The (210) surface of SrCu2S2 (space group Pnma) (ending in Cu over Cu and Sr) was studied in r²SCAN, where its surface energy per unit area equals 0.6 J/m².